Calculated properties

Within r2SCAN, tetragonal ZrGeAs (P4/nmm) is found to have a density ρ of 6.98 g/cc, an energy relative to competing phases of 73 meV/atom, an atomization energy per atom of 4.96 eV per atom and an electronic DOS g(EF) of 0.30 per eV per atom.

Within r2SCAN, YRh2 (Fd-3m) is found to have a density ρ of 9.28 g/cc, an energy relative to competing phases of -84 meV/atom, an atomization energy per atom of 5.77 eV per atom and an electronic DOS g(EF) of 0.48 per eV per atom.

hexagonal NaPtB (P-6m2) was studied in PBEsol, where its density ρ equals 7.58 g/cc and its electronic DOS g(EF) equals 0.30 per eV per atom.

Within r2SCAN, trigonal MgHfNb2N4 (P-3m1) is found to have a density ρ of 8.57 g/cc, an atomization energy per atom of 6.50 eV per atom and an electronic DOS g(EF) of 0.03 per eV per atom.

Within r2SCAN, In2(BF4)F (Pnnm) is found to have a density ρ of 4.11 g/cc, an energy relative to competing phases of 23 meV/atom and an atomization energy per atom of 4.41 eV per atom.

Within r2SCAN, trigonal CaCuZnP2 (P3m1) is found to have a density ρ of 4.23 g/cc, an energy relative to competing phases of 67 meV/atom, an atomization energy per atom of 3.53 eV per atom and an electronic DOS g(EF) of 0.37 per eV per atom.

Within PBEsol, MgCu2Al (Fm-3m) is found to have a density ρ of 5.40 g/cc and an electronic DOS g(EF) of 0.24 per eV per atom.

When LuBr3 (R-3) is measured, the density is 5.17 g/cm³ (given as specific gravity). LuBr3 (P63/mmc) was studied in r2SCAN+rVV10, where its density ρ equals 4.71 g/cc, its energy relative to competing phases equals 118 meV/atom and its atomization energy per atom equals 4.20 eV per atom.

Ti2IrGa (Fm-3m) was studied in PBE, where its density ρ equals 9.52 g/cc, its energy relative to competing phases equals 132 meV/atom, its atomization energy per atom equals 5.66 eV per atom and its electronic DOS g(EF) equals 1.73 per eV per atom.

Within r2SCAN, trigonal Bi2HgTe3 (P-3m1) is found to have a density ρ of 7.70 g/cc, an energy relative to competing phases of 31 meV/atom and an atomization energy per atom of 2.17 eV per atom.

In the lab, Br2 (orthorhombic, Cmce) shows a density of 4.2 g/cm³ (0 K). Within rev-vdW-DF2, orthorhombic elemental bromine (Br) (Cmcm) is found to have a density ρ of 4.25 g/cc.

BaThAu2Sb2 (P-6m2) was studied in PBEsol, where its density ρ equals 10.00 g/cc and its electronic DOS g(EF) equals 0.12 per eV per atom.

Within r2SCAN, NiGe2 (Cmce) is found to have a density ρ of 7.62 g/cc, an energy relative to competing phases of 89 meV/atom, an atomization energy per atom of 4.22 eV per atom and an electronic DOS g(EF) of 0.37 per eV per atom.

orthorhombic FrB3O5 (P212121) was studied in r2SCAN, where its density ρ equals 4.42 g/cc and its energy relative to competing phases equals -44 meV/atom.

Within r2SCAN, TcPt2 (I4/mmm) is found to have a density ρ of 18.24 g/cc, an energy relative to competing phases of 1 meV/atom, an atomization energy per atom of 6.08 eV per atom and an electronic DOS g(EF) of 0.79 per eV per atom.

Within BEEF-vdW, AuCu3-type YPt3 is found to have a density ρ of 15.64 g/cc and an electronic DOS g(EF) of 0.79 per eV per atom.

Within PBEsol, cubic Zr3HgN (Pm-3m) is found to have a density ρ of 9.23 g/cc and an electronic DOS g(EF) of 0.82 per eV per atom.

Within r2SCAN+rVV10, monoclinic NaLi4InO4 (C2/m) is found to have a density ρ of 4.00 g/cc, an energy relative to competing phases of 31 meV/atom and an atomization energy per atom of 4.11 eV per atom.

hexagonal Na4ZnPCl3 (P63/mmc) was studied in r2SCAN, where its density ρ equals 2.53 g/cc, its energy relative to competing phases equals 4 meV/atom and its atomization energy per atom equals 3.03 eV per atom.

orthorhombic UHf2C3 (Immm) was studied in r2SCAN, where its density ρ equals 12.95 g/cc, its energy relative to competing phases equals 22 meV/atom, its atomization energy per atom equals 7.63 eV per atom and its electronic DOS g(EF) equals 0.38 per eV per atom.

Within r2SCAN, tetragonal CeNiBN (P4/nmm) is found to have a density ρ of 7.68 g/cc, an energy relative to competing phases of -16 meV/atom, an atomization energy per atom of 6.01 eV per atom and an electronic DOS g(EF) of 0.54 per eV per atom.

Within r2SCAN, orthorhombic MgCd2 (Pnma) (NM calculation) is found to have a density ρ of 6.52 g/cc, an atomization energy per atom of 1.34 eV per atom and an electronic DOS g(EF) of 0.336 per eV per atom.

Within r2SCAN, orthorhombic Ti2VRe6Al3 (Immm) is found to have a density ρ of 12.92 g/cc, an atomization energy per atom of 6.09 eV per atom and an electronic DOS g(EF) of 0.857 per eV per atom.

Within r2SCAN, monoclinic BiTiBO5 (P21/c) is found to have a density ρ of 6.38 g/cc, an energy relative to competing phases of 46 meV/atom and an atomization energy per atom of 5.87 eV per atom.

Within r2SCAN, cubic Ho3In (Pm-3m) is found to have a density ρ of 9.12 g/cc and an electronic DOS g(EF) of 0.80 per eV per atom.

Within r2SCAN, LiBa2NpO6 (I4/m) is found to have a density ρ of 6.94 g/cc and an atomization energy per atom of 5.65 eV per atom.

tetragonal Li4SbBr (I41/a) was studied in r2SCAN+rVV10, where its density ρ equals 2.74 g/cc and its atomization energy per atom equals 2.77 eV per atom.

Within r2SCAN+rVV10, Cs2AgGeBr4Cl2 (P4/mmm) is found to have a density ρ of 4.62 g/cc, an energy relative to competing phases of 11 meV/atom, an atomization energy per atom of 3.05 eV per atom and an electronic DOS g(EF) of 0.13 per eV per atom.

cubic tungsten(II) oxide (WO) (Pm-3m) was studied in r2SCAN, where its density ρ equals 14.26 g/cc, its energy relative to competing phases equals 458 meV/atom, its atomization energy per atom equals 6.52 eV per atom and its electronic DOS g(EF) equals 0.71 per eV per atom.

tetragonal Hf2PdH2 (I4/mmm) was studied in r2SCAN, where its density ρ equals 12.39 g/cc, its energy relative to competing phases equals 52 meV/atom and its electronic DOS g(EF) equals 0.73 per eV per atom.

cubic SrPtSi (P213) was studied in r2SCAN, where its density ρ equals 7.48 g/cc, its energy relative to competing phases equals -153 meV/atom, its atomization energy per atom equals 5.14 eV per atom and its electronic DOS g(EF) equals 0.17 per eV per atom.

tetragonal LiTiBO4 (I-4) was studied in r2SCAN, where its density ρ equals 2.86 g/cc and its atomization energy per atom equals 6.21 eV per atom.